DFT results

[PBEsol, with HSE06's band energies] 2H-MoS2, carriers: holes: hole mobility from full matrix elements, along the best axis = 500 cm²/(V s), hole mobility in the basal plane, where the crystal is tetragonal, trigonal or hexagonal = 500 cm²/(V s), hole mobility along c, where the crystal is tetragonal, trigonal or hexagonal = 240 cm²/(V s), weighted hole mobility, the mobility times the density-of-states mass to the power 3/2 = 250 cm²/(V s), momentum relaxation time of holes = 170 fs, size of the Seebeck coefficient with 10¹⁸ holes per cm³, by that model = 400 μV/K